## α-cristobalite SiO<sub>2</sub>(101) slab with 4.9 single Si–OH groups per square nanometer of surface, reaction O-SiH2Me* + H2O → O-SiHMe(OH)* + H2 (co-reactant's ligand exchange; following O-H* + SiH3Me → O-SiH2Me* + H2; the grafted Si is bonded to one O of the surface), 1.63 nm² supercell
RPBE//r2SCAN+rVV10 results
remark: not checked against measurements
E<sub>ads</sub> before reaction (negative = bound): -0.28 eV
ΔE<sub>rxn</sub> (separated reactants → separated products): -1.06 eV
relative energy of the adsorbed product state before desorption (separated reactants = 0): -1.05 eV
energy change on desorption of the product molecule (adsorbed → gas): -0.01 eV